Calculated properties

We ran WC on the (100) surface of SrAgIn2Sn (I4mm) (4.6 Å film) and found that its electron work function is 3.97 eV.
When a (110) film of Mg2AuAg (about 9 Å thick) is calculated with GGA-PBEsol, the electron work function is 4.06 eV.
We ran HSE on a (101)-oriented surface of tetragonal LaCu2Zn4 (I4/mmm, no. 139) (thickness t = 12.1 Å) and found that its electron work function is 4.42 eV.
When a (110)-oriented surface of tetragonal Ta4WCr (P4/mmm, no. 123) (thickness t = 6.7 Å) is calculated with r²SCAN, the electron work function is 4.77 eV.